First-principles data

| Crystal | Theory | Remark | n-type barrier height [eV] | p-type barrier height [eV] |
|---|---|---|---|---|
| Mo₂C(010) on Ta₂O₅(110) | r2SCAN+rVV10 with HSE06 band edges | this method failed a lab check: a barrier's change between two metals on one substrate | 0.839 | 3.85 |